{"compound": "CaGaSn", "space_group": "P6_3/mmc, no. 194", "method": "DFT (PBEsol)", "V/N [Å³ per atom]": 25}
{"compound": "MnPdGa2", "space_group": "P4/mmm", "method": "DFT (PBEsol)", "remark": "not the ground state", "V/N [Å³ per atom]": 13}
{"compound": "Sc2TaCo", "space_group": "Imm2, no. 44", "system": "(010) biaxial strain, ε = +2%", "method": "DFT (PBEsol)", "V/N [Å³ per atom]": 18}
{"compound": "KClF6", "space_group": "R-3m", "method": "r2SCAN meta-GGA", "V/N [Å³ per atom]": 15}